Q: What does HSE give for Cu2TiO3 [P6_3/mmc] (spin-unpolarized)?
A: The theoretical minimum direct band gap is 3.77 eV and the density is 2.40 g/cm³.